First-principles data

r2SCAN run on monoclinic HfO2, Ag_Hf finished: net atomic charge of Ag from Bader analysis, defect charge state +1 = 1.23 e
binary-encounter-Bethe (BEB) theory on G0W0 levels//ωB97X-D3(BJ) run on gaseous BMe2(dmp), name: (3-dimethylaminopropyl)dimethylborane (remark: not checked against measurements) finished: electron-impact total ionization cross section (TICS) at 10 eV = 0.136 Å², electron-impact total ionization cross section (TICS) at 12 eV = 0.914 Å², electron-impact total ionization cross section (TICS) at 15 eV = 3.62 Å², electron-impact total ionization cross section (TICS) at 20 eV = 9.48 Å², electron-impact total ionization cross section (TICS) at 30 eV = 18.1 Å², electron-impact total ionization cross section (TICS) at 50 eV = 24.8 Å²